DFT results

Task: estimate the LAK on r²SCAN geometries result for an H atom (neighbours In at 1.92 Å (which has 4 O), In at 2.06 Å (4 O); nearest O at 2.62 and 2.74 Å) at an O vacancy holding one H (charge +1; as H on metal; the missing O was bonded to 2 In and 2 Zn; nearest metals In at 1.9 Å, In at 2.4 Å, Zn at 2.8 Å, Zn at 2.8 Å and Zn at 3.0 Å) in amorphous InGaZnO4 generated with a cooling rate of 270 K/ps (remark: such values missed their lab check, which had only other elements; a learned potential made the glass).
Answer: C_Q (e²qQ/h) of ²H 0.031 MHz and electric field gradient asymmetry parameter 0.78